We ran MACE-MPA-0 (machine-learned potential) on Ni7AuIn4 (P-6m2) (at 12 GPa) and found that its volume is 14 Å³/atom.
When orthorhombic Pb$_3$CdS$_2$Te$_2$ (Cmm2) is calculated with SevenNet-0 (machine-learned potential), the volume is 31 Å³/atom.
When PbSrTi2O6 (P4mm) (-1.5% uniaxial strain along [110]) is calculated with WC, the volume is 12 Å³/atom.
When orthorhombic lithium metathiogermanate (Li$_2$GeS$_3$) (Cmc2$_1$) is calculated with rSCAN, the volume is 20 Å³/atom.
When hexagonal Co$_6$WTa (P-6m2) (under biaxial strain of -0.75% in the (0001) plane) is calculated with EAM (force field), the volume is 12 Å³/atom.
We ran DFT-PBEsol on CrZrO3 (Pnma) (remark: not the ground state) and found that its volume is 12 Å³/atom.
When chalcopyrite CuBS$_2$ is calculated with PW91, the volume is 14 Å³/atom.
We ran GFN1-xTB (tight binding) on rhombohedral SnSi$_5$C$_6$ (R3) and found that its volume is 12 Å³/atom.